## Ge4SSe3 (space group P-1)
rev-vdW-DF2 results
volume: 22.8 Å³ per atom